Simulation summary

We ran r²SCAN+rVV10 on I-42d CdSnP2(110) on P-4m2 AlInP2(112) [zincblende (110)], fit 3 (remark: not checked against measurements) and found that its ΔE_v (film relative to the substrate) is 0.29 eV and its ΔE_c (film relative to the substrate) is -0.68 eV.